Computed values

Task: estimate the r2SCAN result for tetragonal Ba10O (barium oxide) (#81) (spin-restricted).
Answer: mean atomic volume 62.8 Å3/atom

Task: estimate the r2SCAN result for tetragonal Se1 Si1 Zr1 (#129).
Answer: net magnetization 0.00 μB/atom

Task: estimate the r2SCAN+rVV10 result for rhombohedral Rb-Na-Au-Bi compound RbNa2Au3Bi2 (#166).
Answer: net magnetization 0.00 μB/atom

Q: What does rev-vdW-DF2 give for monoclinic Cl4 Pt2 Te1 (#6)?
A: The mean atomic volume is 25.2 Å3/atom.

Q: What does HSE06 give for hexagonal K-Sn-Bi compound KSnBi (#186)?
A: The mean atomic volume is 39.0 Å3/atom.

Q: What does r2SCAN give for hexagonal LuCuSi (lutetium copper silicide) (#194)?
A: The energy above the convex hull of competing phases is -47 meV/atom.

Task: estimate the r2SCAN result for SrLuO(BO3) (Pnma).
Answer: mean atomic volume 13.3 Å3/atom

Q: What does r2SCAN give for monoclinic F2 P4 Sn1 (#6)?
A: The net magnetization is 0.00 μB/atom.

Q: What does r2SCAN+D4 give for hexagonal Li2Te (lithium telluride) (#194)?
A: The net magnetization is 0.00 μB/atom.

Task: estimate the r2SCAN result for NaMn2FeO6 (Pmmn).
Answer: E_f -1.83 eV atom⁻¹

Q: What does PBE give for alpha-SnS?
A: The net magnetization is 0.00 μB/atom.

Q: What does r2SCAN give for orthorhombic WMo3B2 (tungsten molybdenum boride) (#42)?
A: The net magnetization is 0.00 μB/atom.

Task: estimate the r2SCAN result for hexagonal K2HfO3 (potassium hafnium oxide) (#193).
Answer: E_f -2.63 eV atom⁻¹

Q: What does r2SCAN give for hexagonal LaPtH3 (lanthanum platinum hydride) (#187)?
A: The calculated E_g is 1.13 eV.

Q: What does r2SCAN give for LiLuSi2O6 (C2/c)?
A: The crystallographic density D_x is 4.72 g cm⁻³, the energy above the convex hull of competing phases is 23 meV/atom and the cohesive energy per atom is 6.40 eV atom⁻¹.

Q: What does PBE give for tetragonal LiMnTe2 (lithium manganese telluride) (#122)?
A: The crystallographic density D_x is 4.33 g cm⁻³, the energy above the convex hull of competing phases is 148 meV/atom, the cohesive energy per atom is 2.94 eV atom⁻¹ and the D(E_F) is 0.41 per eV per atom.

Task: estimate the r2SCAN+rVV10 result for tetragonal LiTlZn2Te4 (lithium thallium zinc telluride) (#121).
Answer: E_f -0.52 eV atom⁻¹

Task: estimate the r2SCAN result for tetragonal Pd-Tl-Bi compound Pd5Tl2Bi (#123).
Answer: E_f -0.14 eV atom⁻¹

Q: What does HSE06 give for rhombohedral Al1 C2 K1 O6 (#148)?
A: The calculated E_g is 6.78 eV.

Task: estimate the r2SCAN result for hexagonal ScRu3B2 (scandium ruthenium boride) (#191).
Answer: crystallographic density D_x 8.15 g cm⁻³, cohesive energy per atom 6.35 eV atom⁻¹ and D(E_F) 0.551 per eV per atom

Q: What does r2SCAN give for Pd6GeSbP (P-6)?
A: The E_f is -0.46 eV atom⁻¹.

Task: estimate the r2SCAN result for orthorhombic VO2 (vanadium oxide) (#62).
Answer: calculated E_g 0.00 eV
In the lab, VO2 (monoclinic M1, P21/c) shows an optical gap of 0.6 eV.

Q: What does r2SCAN give for tetragonal Y3Ge2 (yttrium germanide) (#127)?
A: The mean atomic volume is 24.5 Å3/atom.

Q: What does r2SCAN give for IrAu3Zn4 (R3)?
A: The rigidity modulus is 23 GPa and the E is 67 GPa.